DFT results

## hexagonal GeO2, substitutional nitrogen on the oxygen site (NO), net spin 2 μB at charge +1 and 1 μB at charge 0
HISS results
remark: the same atoms are lower as another defect; this method missed its lab check
(+1/0) level relative to the valence band maximum: 2.13 eV
(+1/0) level's depth below the conduction band minimum: 4.78 eV

## baddeleyite-type HfO2, substitutional titanium on the hafnium site paired with substitutional indium on the hafnium site (TiHf–InHf), in its lowest form at each charge
r2SCAN meta-GGA results
remark: the pair may not be bound; its two charges lie on unlike sites or axes; one charge would lose its carrier to a band; not checked against measurements
(-2/-3) level relative to the valence band maximum: 4.63 eV
pressure dependence of the (-2/-3) level above E_V, d(E_T − E_V)/dP: 34 meV/GPa
pressure coefficient of the (-2/-3) transition level relative to the conduction band, as depth below the CBM: -29 meV/GPa

## wurtzite AlN, substitutional manganese on the aluminum site (MnAl), net spin 3 μB at charge +1 and 4 μB at charge 0
HISS results
remark: this method missed its lab check
(+1/0) level relative to the valence band maximum: 1.43 eV
(+1/0) level's depth below the conduction band minimum: 5.19 eV

## c-In2O3, indium vacancy paired with substitutional magnesium on the indium site (VIn–MgIn), on the In site with 6 O neighbours at a mean 2.18 Å and the In site with 6 O neighbours at a mean 2.19 Å, net spin 3 μB at charge +1 and 2 μB at charge 0
HISS results
remark: the same atoms are lower as another defect; this method missed its lab check
(+1/0) level relative to the valence band maximum: 1.24 eV
(+1/0) level's depth below the conduction band minimum: 2.30 eV

## 4H-CSi (P6_3mc), nitrogen interstitial paired with substitutional nitrogen on the carbon site (N_i–N_C), on the hexagonal site of C, net spin 1 μB at charge +1 and 0 μB at charge 0, in a metastable form at charge +1
HSE06 hybrid DFT results
(+1/0) level relative to the valence band maximum: 0.26 eV
(+1/0) level's depth below the conduction band minimum: 2.88 eV

## InAl3As4 (P-43m), interstitial Pt, an ordered alloy
DD-RSH-CAM results
remark: a lower state may be missing; spin-orbit coupling matters here, and is left out; less sure for a partly filled d or f shell; this method missed its lab check
(+1/0) level relative to the valence band maximum: 0.42 eV
(+1/0) level's depth below the conduction band minimum: 1.84 eV

## α-Al2O3 (R-3c), Si on Al's site next to interstitial H, net spin 1 μB at charge -1 and 0 μB at charge -2, in a metastable form at charge -2
HISS results
remark: this method missed its lab check
(-1/-2) level relative to the valence band maximum: 7.98 eV
(-1/-2) level's depth below the conduction band minimum: 1.47 eV

## anatase (O2Ti), titanium vacancy (VTi), net spin 1 μB at charge -1 and 0 μB at charge -2, in a metastable form at charge -1
HISS results
remark: one charge is never the lowest (negative U); this method missed its lab check
(-1/-2) level relative to the valence band maximum: 2.43 eV
(-1/-2) level's depth below the conduction band minimum: 2.03 eV

## rutile O2Sn (P4_2/mnm), substitutional nickel on the tin site (NiSn), net spin 3 μB at charge -1 and 2 μB at charge -2
HISS results
remark: the spin is unsure; this method missed its lab check
(-1/-2) level relative to the valence band maximum: 2.22 eV
(-1/-2) level's depth below the conduction band minimum: 1.83 eV

## wurtzite OZn (P6_3mc), substitutional iridium on the zinc site (IrZn), in its lowest form at each charge
DD-r2SCAN results
remark: not checked against measurements
(+2/+1) level relative to the valence band maximum: 1.77 eV
pressure dependence of the (+2/+1) level above E_V, d(E_T − E_V)/dP: -14 meV/GPa
pressure coefficient of the (+2/+1) transition level relative to the conduction band, as depth below the CBM: 29 meV/GPa

## clausthalite (PbSe), boron interstitial (B_i)
DD-RSH-CAM + a hydrogenic model with r2SCAN's band mass results
remark: a lower state may be missing; spin-orbit coupling matters here, and is left out; this method missed its lab check
(+1/0) level relative to the valence band maximum: 0.54 eV
(+1/0) level's depth below the conduction band minimum: 0.00 eV

## α-GeTe, sodium interstitial (Na_i)
HSE06 + a hydrogenic model with r2SCAN's band mass results
remark: a lower state may be missing; spin-orbit coupling matters here, and is left out; this method missed its lab check
(+1/0) level relative to the valence band maximum: 0.72 eV
(+1/0) level's depth below the conduction band minimum: 0.00 eV

## HfO4Zr (P2_1), palladium interstitial (Pd_i), an ordered alloy
HSE06 hybrid DFT results
remark: a lower state may be missing; less sure for a partly filled d or f shell; a charge may not be stable; the host's gap may be too narrow; the guest may have taken a host atom's site; this method missed its lab check
(-2/-3) level relative to the valence band maximum: 5.16 eV
(-2/-3) level's depth below the conduction band minimum: 0.58 eV

## Aurivillius-phase Bi2O9SrTa2 (Cmc2_1), substitutional cadmium on the tantalum site (CdTa)
r2SCAN with HSE06 band edges results
remark: the host's gap is unsure; the carriers probably lie mostly on the host's atoms
(+1/0) level relative to the valence band maximum: 0.80 eV
(+1/0) level's depth below the conduction band minimum: 2.97 eV
(0/-3) level relative to the valence band maximum: 1.21 eV
(0/-3) level's depth below the conduction band minimum: 2.56 eV

## Si-I, substitutional zinc dopant paired with a substitutional indium dopant (ZnSi–InSi), net spin 1 μB at charge 0 and 0 μB at charge -1
HISS results
remark: this method missed its lab check
(0/-1) level relative to the valence band maximum: 0.33 eV
(0/-1) level's depth below the conduction band minimum: 1.09 eV

## β-N4Si3 (P6_3/m), substitutional titanium on the silicon site paired with substitutional carbon on the silicon site (TiSi–CSi), net spin 1 μB at charge -1 and 0 μB at charge -2, in a metastable form at charge -1
DD-r2SCAN results
remark: the spin is unsure
(-1/-2) level relative to the valence band maximum: 3.94 eV
(-1/-2) level's depth below the conduction band minimum: 3.01 eV